Calculated properties

- Ruddlesden–Popper gadolinium titanium oxysulfide: DFT (r2SCAN) bulk modulus 139 GPa